Computed values

- NaO2 in Pnnm: DFT (r2SCAN) hole mass (along a) 9.4 m_e, hole mass (along b) 12 m_e, hole mass (along c) 28 m_e
- ScZrNi<sub>10</sub> in Pmmm: DFT (r2SCAN) calculated band gap 0.0 eV
- Ce<sub>4</sub>CmO<sub>10</sub> in I4/mmm: DFT (r2SCAN) electron mass (in the ab plane) 2.8 m_e
- Sr<sub>2</sub>Pt<sub>3</sub>CuSi<sub>4</sub> in P-4m2: DFT (r2SCAN) permittivity at 633 nm (ε1) -10, permittivity at 633 nm (ε2) 13
- Fe<sub>3</sub>Sn<sub>2</sub>Ge in P6/mmm: DFT (r2SCAN) resistivity times mean free path along worst axis 17.9 ×10⁻¹⁶ Ω m², spin polarisation of current 46 %
- Sc2PdGe2 in P4/mbm: DFT (r2SCAN) field gradient Vzz (Sc) -1.95 ×10²¹ V/m², field gradient's asymmetry (Sc) 0.02, quadrupole coupling size (Sc) 10.4 MHz, highest NQR line (Sc) 2.23 MHz, field gradient Vzz (Pd) -3.99 ×10²¹ V/m², field gradient's asymmetry (Pd) 0.00
- Cs<sub>2</sub>Th(NO<sub>3</sub>)<sub>6</sub> in P2<sub>1</sub>/c: DFT (r2SCAN) energy above hull 0.0 meV/atom, cohesive energy 4.27 eV/atom, density 3.58 g/cm³, formation energy with spin-orbit coupling -1.041 eV/atom [expt.: Cs2Th(NO3)6 (phase not stated): density = 3.642 g/cm³]
- Ba<sub>12</sub>Pt<sub>5</sub>P in C2/m: r2SCAN+rVV10 calculated band gap with spin-orbit coupling 0.00 eV
- CaPdF<sub>4</sub> in P2<sub>1</sub>/c: hybrid DFT (HSE06) calculated band gap 3.9 eV
- Mg<sub>2</sub>CrTaN<sub>4</sub> in P2/m: DFT (r2SCAN) net moment 0.0 μB per atom
- NaCuSnO<sub>3</sub> in Pnma: DFT (r2SCAN) nearest neighbours (Cu–O) 1.83 Å, nearest neighbours (Sn–O) 1.97 Å, nearest neighbours (Na–O) 2.25 Å
- Cs<sub>3</sub>CaGe<sub>2</sub>Cl<sub>9</sub> in P-3m1: r2SCAN+rVV10 calculated band gap 2.8 eV